Simulation summary

uncovered, distorted (100) face of TaN in its cubic phase, surface Ta atom (bonded to 5 N and H, and to C of the adsorbate; 0.7 Å below the adsorbate-free surface's top heavy atom; one of 2 alike) beside intact adsorbed AlMe3, coverage 0.65 per nm² / r2SCAN on r2SCAN+rVV10 geometries (remark: the thin slab distorts; the surface is metastable, as it has a lower form) / ground-state Bader charge of Ta: 1.84 e / Ta Bader charge (core-hole state, incl. hole charge): 1.34 e